Computed values

Compound  Symmetry  Functional  a-axis lattice constant [Å]  b lattice parameter [Å]  c lattice constant [Å]
K2SnZrSe4  P2/m  r2SCAN  7.378  4.108  7.827